Calculated properties

## Zr6FeZn2 [P-62m, #189]
DFT (PBEsol) results
net magnetic moment μ: 0.00 μB/atom